MnCo2Al (Fm-3m, no. 225), under biaxial strain of +2.4% in the (111) plane, other dimensions fixed by DFT (PBEsol) => density of states within about 0.2 eV of the Fermi level 0.589 states/eV per atom, mean Fermi velocity 1.592 10⁵ m/s, spin polarisation near the Fermi level 73.15 %, largest spin moment on one atom 2.666 μB, energy relative to the unstrained cell 20.21 meV/atom, mean in-plane stress, positive in tension 11.36 GPa
ScAg2GaS4 (I-4, no. 82) by HSE12s (remark: doubtful) => mean electron effective mass 0.39 m_e
CdPb4S2Se3 (Imm2, no. 44), in the unit cell of CdHg4S2Se3 by DFT (r2SCAN) (remark: without LO-TO splitting) => highest zone-center phonon frequency 288 cm-1
Ti2CSi (Pmn2_1, no. 31), in the unit cell of Zr2CSi by MS1 => theoretical band gap 0.00 eV
Ca2CuBi (Immm) by HISS => volume 27.3 Å³/atom
MgHfN2 (P3m1, no. 156) by SCAN+rVV10 => formation energy -1.68 eV/atom
Ge2Si (P3m1, no. 156), (0001) in-plane biaxial strain of -1.5% by GW (G0W0 from HSE06) => theoretical band gap 0.99 eV
Sc2MoO6 (I-42m, no. 121) by vdW-DF-cx => hole mass (harmonic mean over directions) 1.964 m_e
Ag2InGaO4 (R-3m), 2 + 2 superlattice by DFT (PBEsol) => formation energy -1.14 eV/atom
CdB2PbO6 (R-3, no. 148) by DFT (r2SCAN) (remark: without LO-TO splitting) => highest zone-center phonon frequency 1223 cm-1
Li2O (Fm-3m), +4.5% shear strain between [001] and [110] by DFT (PBEsol) => static dielectric constant 7.5; vs lab value: unstrained Li2O (Fm-3m): static permittivity 8.8 (polycrystal, 298 K)
NiAs-type magnesium selenide (P6_3/mmc, no. 194) by DFT (PBEsol) => volume 20.3 Å³/atom
Sn3O4 (tritin tetroxide) (P2_1/c, no. 14), under biaxial strain of +3.6% in the (100) plane, other dimensions fixed by rVV10 => energy relative to the unstrained cell 19.00 meV/atom, mean in-plane stress, positive in tension 4.509 GPa
Y3Zr (Pm-3m, no. 221) by DFT (r2SCAN) => density 4.982 g/cm³, mean distance to the nearest neighbour 3.481 Å, lattice constant a 4.923 Å, mean distance from the Y site to its 12 nearest neighbours 3.481 Å
Ti2Ge (P4/nmm, no. 129) by DFT (r2SCAN) => volume 16.2 Å³/atom
Sc4AlC2Sb (P-6m2, no. 187) by DFT (r2SCAN) => density 4.104 g/cm³, mean distance to the nearest neighbour 2.488 Å, lattice constant a 3.360 Å, lattice constant c 14.59 Å, mean distance from the Al site to its 12 nearest neighbours 3.237 Å